Calculated properties

r2SCAN0 run on Y₂Ag₂SeSTe₂ in Cm (remark: doubtful: it includes the strain energy of another functional's geometry) finished: mixing enthalpy with respect to R3̄m YAgSeTe and R3̄m YAgSTe = 8.781 meV/atom